Computed values

- Ca2Mg4TeS5 in C2/m: GAM volume per atom 21.6 Å³ per atom
- PbSi3CGe3 in Amm2: HSE12s volume per atom 19.0 Å³ per atom
- BAl3P2As2 in Pmm2: GFN1-xTB (tight binding) volume per atom 19.1 Å³ per atom
- LuSbO4 in I4_1/a: r²SCAN+D3(BJ) volume per atom 12.0 Å³ per atom
- Hf2TiSe6 in R-3: rVV10 volume per atom 24.7 Å³ per atom
- MgRh6Si4 in P-6m2: PBEsol volume per atom 13.9 Å³ per atom
- Pt8NiAu in P4/m: r2SCAN volume per atom 15.2 Å³ per atom
- La3ZnIn2 in P4/mmm, +2.25% biaxial strain in the (001) plane: PET-MAD-S 1.6 (machine-learned potential) volume per atom 29.1 Å³ per atom
- V2RhC in P6_3/mmc: r²SCAN+SOC volume per atom 11.4 Å³ per atom
- MnCo2Al in Fm-3m: PET-OMat-S (machine-learned potential) volume per atom 11.5 Å³ per atom
- VFe3 in Pm-3m: SCAN (remark: doubtful) volume per atom 11.8 Å³ per atom
- ordered InSe0.75S0.25 in R3m, under uniaxial strain of -1% in the [11-20] direction: rVV10 volume per atom 29.6 Å³ per atom